crystal	space group	system	functional	result
beta-WO3	Pbcn, no. 60	-1% uniaxial strain along [100]	DFT-HSE06	lowest optical phonon frequency at Γ (imaginary shown as negative) 43.32 cm^-1
ScTi2InC	P4/mmm	-	DFT-PBEsol	lowest optical phonon frequency at Γ (imaginary shown as negative) 142.4 cm^-1; phonon-limited in-plane resistivity ρab at 300 K 43.06 micro-ohm cm; phonon-limited electrical resistivity ρc at 300 K 30.12 micro-ohm cm; λe-ph 0.319; electron mean free path at 300 K 4.718 nm
ordered In0.4Ga0.4Al0.2P	Imm2, no. 44	-	DFT-PBEsol	lowest optical phonon frequency at Γ (imaginary shown as negative) 60.37 cm^-1; direction-averaged optical dielectric constant 10.37; long-wavelength refractive index n∞ averaged over polarisation directions 3.220
BaCdOPo	P63mc, no. 186	-	DFT-r2SCAN	lowest optical phonon frequency at Γ (imaginary shown as negative) 29.82 cm^-1
Mn-Co-Ni-In compound MnCoNiIn	F-43m, no. 216	-	PET-OMat-S (machine-learned potential)	lowest optical phonon frequency at Γ (imaginary shown as negative) 188.2 cm^-1
Co-Cu compound CoCu5	Cmmm, no. 65	on the lattice of PdCu5	DFT-r2SCAN	lowest optical phonon frequency at Γ (imaginary shown as negative) 144.2 cm^-1
lutetium copper oxide (LuCuO2)	R-3m, no. 166	+2% biaxial strain in the (10-10) plane, other dimensions held	MACE-MPA-0 (machine-learned potential)	lowest optical phonon frequency at Γ (imaginary shown as negative) 101.2 cm^-1
tantalum silicide (TaSi)	I41md, no. 109	-	DFT-r2SCAN	lowest optical phonon frequency at Γ (imaginary shown as negative) 102.3 cm^-1
LiInTe2	P-3m1	at 4 GPa	DFT-HSE06	lowest optical phonon frequency at Γ (imaginary shown as negative) 98.30 cm^-1
silver magnesium tin chloride (Ag2MgSnCl6)	R3, no. 146	-	DFT-r2SCAN	lowest optical phonon frequency at Γ (imaginary shown as negative) 37.13 cm^-1; direction-averaged optical dielectric constant 3.847; long-wavelength refractive index n∞ averaged over polarisation directions 1.961; double refraction (ne − no) -0.028
ordered Ta0.8Nb0.2	R-3m, no. 166	-	DFT-r2SCAN	lowest optical phonon frequency at Γ (imaginary shown as negative) 106.2 cm^-1
cesium sodium lanthanum iodide (CsNa2LaI6)	R3, no. 146	-	SevenNet-l3i5+D3(BJ) (machine-learned potential)	lowest optical phonon frequency at Γ (imaginary shown as negative) 24.28 cm^-1